Computed values

TlCu2S2 in I4/mmm, (001) surface, ending in half a plane of Tl over S / r2SCAN meta-GGA / tensile surface stress averaged over directions 0.1 N/m
(010) AgScCr2O8·2H2O surface in P-1, terminated by H over half a plane of O2H2 and O / r2SCAN meta-GGA / tensile surface stress averaged over directions 1.1 N/m